Calculated properties

1. AuLaBa<sub>2</sub> (P4/mmm, tetragonal): HSE Debye characteristic temperature from elastic data 120.2 K
2. InHHfF6 (P1): HSE Debye characteristic temperature from elastic data 98.36 K